Calculated properties

Mg₂ZnZr₂ [I4/mmm, tetragonal]
functional: WC
density of states within about 0.2 eV of the Fermi level: 0.700 states/eV per atom

CrMn₂Pt [P4/mmm, tetragonal]
functional: WC
remark: doubtful: the run may have ended in a false, metastable or unconverged electronic or spin state
density of states within about 0.2 eV of the Fermi level: 1.305 states/eV per atom
mean Fermi velocity: 2.670 10⁵ m/s
largest spin moment on one atom: 0.000 μB

AgCa₂Sr [P4mm, tetragonal]
functional: DFT (r2SCAN)
density of states within about 0.2 eV of the Fermi level: 0.939 states/eV per atom
mean Fermi velocity: 3.717 10⁵ m/s
Drude plasma energy (mean over directions): 3.704 eV
Drude plasma energy (in the basal plane): 3.577 eV
Drude plasma energy (along c): 3.946 eV
resistivity times mean free path, ρλ (mean over directions): 18.43 10⁻¹⁶ Ω m²

L12 TaRh3 [Pm-3m], +4.5% shear strain between [110] and [001]
functional: TM
density of states within about 0.2 eV of the Fermi level: 0.512 states/eV per atom
mean Fermi velocity: 5.297 10⁵ m/s
energy relative to the unstrained cell: 19.46 meV/atom
shear stress: 9.585 GPa

Al₃Hf₂W [R-3m, rhombohedral], uniaxially strained by +1.5% along [0001]
functional: LDA (VWN)
density of states within about 0.2 eV of the Fermi level: 0.676 states/eV per atom

OZr₃ [R-3c, rhombohedral], at the lattice parameters of Zr₃N
functional: DFT-LDA
density of states within about 0.2 eV of the Fermi level: 0.459 states/eV per atom

MnSiY [P4/nmm, tetragonal]
functional: r²SCAN+SOC
density of states within about 0.2 eV of the Fermi level: 0.467 states/eV per atom
largest spin moment on one atom: 2.588 μB
largest orbital moment on one atom, in size: 0.006 μB

Co₃CuNbTa [R3m, rhombohedral], +3% biaxial strain parallel to (0001), zero out-of-plane strain
functional: DFT (PBEsol)
density of states within about 0.2 eV of the Fermi level: 1.199 states/eV per atom
energy relative to the unstrained cell: 37.22 meV/atom
mean in-plane stress, positive in tension: 14.79 GPa

YPt3B2 [P6/mmm]
functional: r²SCAN-L
density of states within about 0.2 eV of the Fermi level: 0.624 states/eV per atom

Hf₂N₃W₂ [Imm2, orthorhombic]
functional: r²SCAN+SOC
density of states within about 0.2 eV of the Fermi level: 0.477 states/eV per atom

WC-type BRu, ε_biax = +3.6% in the (11-20) plane
functional: HLE17
density of states within about 0.2 eV of the Fermi level: 0.340 states/eV per atom
mean Fermi velocity: 5.714 10⁵ m/s

LaLuO₂ [R-3m, rhombohedral]
functional: WC
density of states within about 0.2 eV of the Fermi level: 0.241 states/eV per atom

face-centered cubic Pt, ε_biax = -0.5% in the (110) plane
functional: WC
density of states within about 0.2 eV of the Fermi level: 1.771 states/eV per atom
mean Fermi velocity: 4.355 10⁵ m/s
Drude plasma energy (mean over directions): 8.826 eV
resistivity times mean free path, ρλ (mean over directions): 3.507 10⁻¹⁶ Ω m²
energy relative to the unstrained cell: 0.665 meV/atom
mean in-plane stress, positive in tension: -1.658 GPa
lab value: unstrained Pt (Fm-3m): plasma energy = 5.1 eV

Rh3Sn [P63/mmc], on the lattice of Ni3Sn
functional: HSEsol
remark: doubtful
density of states within about 0.2 eV of the Fermi level: 0.439 states/eV per atom

Fe₂MnSi [Fm-3m, cubic]
functional: optB86b-vdW
density of states within about 0.2 eV of the Fermi level: 1.020 states/eV per atom
mean Fermi velocity: 1.303 10⁵ m/s
spin polarisation near the Fermi level: 98.45 %
largest spin moment on one atom: 2.441 μB

AsHf₂Zr₂ [P-3m1, trigonal]
functional: DFT (PBEsol)
density of states within about 0.2 eV of the Fermi level: 0.836 states/eV per atom
shear modulus (Hill average): 35.17 GPa
Young's modulus (Hill average): 95.00 GPa
elastic constant C11: 151.3 GPa
elastic constant C12: 88.56 GPa
elastic constant C13: 72.09 GPa

C₂Hf₃N₂Nb [Cmmm, orthorhombic]
functional: DFT-LDA
density of states within about 0.2 eV of the Fermi level: 0.291 states/eV per atom

CNTi₄ [I-4m2, tetragonal]
functional: DFT (r2SCAN)
density of states within about 0.2 eV of the Fermi level: 0.478 states/eV per atom
Drude plasma energy (mean over directions): 3.486 eV
Drude plasma energy (in the basal plane): 3.444 eV
Drude plasma energy (along c): 3.570 eV
resistivity times mean free path, ρλ (mean over directions): 15.05 10⁻¹⁶ Ω m²
resistivity times mean free path, ρλ (in the basal plane): 14.63 10⁻¹⁶ Ω m²

ordered SrGa₀.₅Al₀.₅ [R3m, rhombohedral]
functional: HISS
density of states within about 0.2 eV of the Fermi level: 0.375 states/eV per atom

V2CuS4 [Imm2], at 10 GPa
functional: HSEsol
density of states within about 0.2 eV of the Fermi level: 0.419 states/eV per atom

Ni₄W [I4/m, tetragonal], uniaxially strained by +2% along [100], zero transverse strain
functional: optB88-vdW
density of states within about 0.2 eV of the Fermi level: 0.922 states/eV per atom

NbZr [Pm-3m, cubic]
functional: DFT (r2SCAN)
density of states within about 0.2 eV of the Fermi level: 1.886 states/eV per atom
mean Fermi velocity: 4.295 10⁵ m/s

Ti4TaCu3 [P4/mmm]
functional: DFT (r2SCAN)
density of states within about 0.2 eV of the Fermi level: 1.258 states/eV per atom

BaCuInSi₂ [I-4m2, tetragonal], at the lattice parameters of BaCuAlSi₂
functional: vdW-DF3-opt1
density of states within about 0.2 eV of the Fermi level: 0.204 states/eV per atom